## Ca-Pb compound Ca5Pb3 (P63/mcm)
PET-OMat-S (machine-learned potential) results
volume: 34 Å³ per atom

## Co-Ni-Al compound Co3Ni4Al7 (Pm), neutral C in an interstitial position, periodic cell with 28 atoms
SOGGA results
density of states within about 0.4 eV of the Fermi level: 0.491 states/eV per atom

## Sr-Zn-Bi compound Sr6ZnBi2 (P31m), neutral Sr vacancy (4-fold site), 27-site supercell, all Δμ = 0 relative to the elemental phases
HSE results
remark: doubtful: it includes the strain energy of another functional's geometry
formation energy: 0.5 eV

## Ir-Pt compound Ir5Pt (Cmmm), (100) facet, 3.8 Å thin film
SevenNet-0 (machine-learned potential) results
surface energy: 1.8 J/m²

## Mn-Pd-Ni compound MnPdNi4 (F-43m), neutral Pd vacancy, 24-site supercell, all Δμ = 0 relative to the elemental phases
GGA-PBEsol results
formation energy: 2.4 eV

## La2Cu4Zn3Ga (P-4m2), neutral Ga interstitial, 30-atom cell, from the pure elements
PET-MAD-S 1.6 (machine-learned potential) results
formation energy: 0.7 eV

## barium cadmium hydride Ba2CdH6 (I4/mmm), Zn replacing Cd, 1 out of 5
r²SCAN results
remark: doubtful: a label or description may not fit the structure that was computed
mean distance from the doped site to its 6 nearest neighbours: 1.979 Å

## FeSi-type PdAl, (110) facet, 13.7 Å thin film
optB88-vdW results
work function: 4.6 eV

## La-Pd-Ag-Sn compound LaPdAgSn2 (P4/nmm), (100) facet, 9.1 Å thin film
r2SCAN+SOC results
remark: doubtful: it includes the strain energy of another functional's geometry
surface energy: 1.0 J/m²

## Pd8Se7S (P1)
r²SCAN results
mean distance from S to its 4 nearest neighbours: 2.372 Å

## Ti-Pd-Zn compound TiPd3Zn2 (P4/mmm)
AM05 results
magnetic moment: 0.0 μB per atom

## ordered TlBr0.8I0.2 (C2/m), (100) facet, 6.8 Å thin film
GGA-PBEsol results
surface energy: 0.2 J/m²

## Ni3S4 (Fd-3m)
SCAN results
density of states within about 0.4 eV of the Fermi level: 0.568 states/eV per atom

## MgCu2SiSe3Te (Cm), (010) surface, 16.3 Å film
optPBE-vdW results
electron affinity: 4.2 eV

## V-Ru compound V7Ru (I4/mmm), (100) facet, 6.3 Å thin film
GGA-PBEsol results
surface energy: 3.0 J/m²

## Ir-Co compound Ir8Co (I4/mmm), (100) facet, 8.0 Å thin film
DFT-LDA results
magnetic moment: 0.1 μB per atom

## Nb2Ni2GeSi (P4mm), neutral Si-on-Ge antisite, 24-atom cell
r²SCAN results
density of states within about 0.4 eV of the Fermi level: 0.677 states/eV per atom

## nickel gallium telluride Ni3GaTe2, ultrathin sheet
r²SCAN results
work function: 4.4 eV

## NiWO4 (P21/c), (010) surface, 4.7 Å film
PBEsol+DMFT results
largest lasting moment of a d shell in the paramagnet: 1.880 μB
largest instantaneous moment of a d shell: 1.918 μB

## A15 Nb3Si (Pm-3n), Ta replacing Nb, 1 out of 24
SG4 results
substitution energy: 0.2 eV

## lanthanum nickel germanide La3Ni2Ge2 (Immm), (010) facet, 8.6 Å thin film
r²SCAN results
mean distance to the nearest neighbour: 2.629 Å
distance between the film's outermost nuclei: 6.969 Å
shortest distance between two atoms: 2.355 Å

## silver zinc gallium oxide AgZn2GaO4 (I-42m), (100) facet, 4.8 Å thin film
HSE results
calculated band gap: 2.3 eV

## zirconium titanium tin sulfide ZrTi2Sn2S10, As replacing S (next to 3 Ti) in a sheet, 1 out of 30
HSE results
work function: 6.3 eV

## yttrium zirconium antimonide Y5ZrSb6 (C2/m), (010) facet, 6.4 Å thin film
r2SCAN+SOC results
remark: doubtful: it includes the strain energy of another functional's geometry
surface energy: 1.2 J/m²